compound	space group	case	functional	remark	result
Sc5GeS4	I4/m	(001) surface, 10.4 Å film	optB86b-vdW	-	calculated E_gap 0.00 eV
scheelite-type MoCaO4	#88	Te_Ca, sublattice concentration 1/8	GGA-PBEsol	doubtful: the cell isn't fully relaxed	net spin magnetic moment per cell 2 μB; largest local magnetic moment (spin contribution) 0.336 μB
(110)-oriented Ru5TaTi4 surface	#123	4.3-Å-thick slab	GGA-PBEsol	-	surface energy σ 2.57 J/m²
MoTaSe4	#6	free-standing 2D crystal, 3-layer	rVV10	-	cleaving energy 0.52 J/m²
AgCsS3	#15	-	GGA-PBEsol	-	effective mass of electrons 0.42 m₀
Sn3GeRuP4	#1	-	HSE	-	average volume per atom 20.8 Å³/atom
Mn2CdBr6	#162	-	LAK	doubtful: it includes the strain energy of another functional's geometry	formation energy per atom -1.39 eV atom⁻¹
Bi2Si2O7	#12	-	HSE	-	calculated E_gap 3.49 eV
B2 RuTi	-	Hf_Ru, sublattice concentration 1/16	HSE	-	mean density of states in a window of roughly ±0.4 eV centred on EF 0.359 states/eV per atom
Ni2PtCo3Mn2	#65	-	PET-OMat-S (machine-learned potential)	-	average volume per atom 11.9 Å³/atom
MoPt2Si2Ge	Pmc21	(110) surface, 9.8 Å film	GGA-PBEsol	-	workfunction 4.77 eV
TaNiP	Pnma	(100) surface, 12.1 Å film	r2SCAN+rVV10	-	workfunction 5.05 eV